AuPt3 (No. 221), Co-for-Au substitution, 1 in 8 | r2SCAN | electronic density of states near the Fermi level (within about 0.4 eV) 0.957 states/eV per atom | near-EF spin polarization -5.60 % | total spin magnetic moment of the cell 3.136 Bohr magnetons | maximum spin magnetic moment on a single atom 2.356 Bohr magnetons
La5Zn3 (P4/mmm), Ga substituting for Zn (site 1 of 2), 1 in 12 | PBEsol | electronic density of states near the Fermi level (within about 0.4 eV) 1.035 states/eV per atom
Pd4Te (P-421c), (001) surface, 11.5 Å film | r2SCAN | work function Φ 4.7 eV
BiPd2Ag (No. 123) | r2SCAN | cell volume per atom 18 Å^3/atom